First-principles data

RbAg2AsS4 (I-42m) by r2SCAN+rVV10 shifted to the HSE06 gap -> refractive index perpendicular to the c axis at 589 nm 2.65, refractive index along the c axis at 589 nm 2.44
Li<sub>3</sub>CeY<sub>2</sub>Se<sub>6</sub> (C2/m) by r2SCAN shifted to the HSE06 gap -> index of refraction at 589 nm for light polarized perpendicular to the ab-plane 2.24, index of refraction along a at a wavelength of 589 nm 2.33, refractive index n<sub>b</sub> at 589 nm 2.34
InSnF<sub>3</sub> (Cmcm) by r2SCAN+rVV10 shifted to the HSE06 gap -> index of refraction along a at a wavelength of 589 nm 2.16, refractive index n<sub>b</sub> at 589 nm 2.16, refractive index along the c axis at 589 nm 2.59
In<sub>2</sub>Sn<sub>2</sub>Te<sub>5</sub> (C2/m) by r2SCAN+rVV10 shifted to the HSE06 gap -> principal refractive index at 589 nm (axis inclined 11° to c) 3.36, refractive index n<sub>b</sub> at 589 nm 3.78, index of refraction at 45° to the a-axis for a wavelength of 589 nm 3.80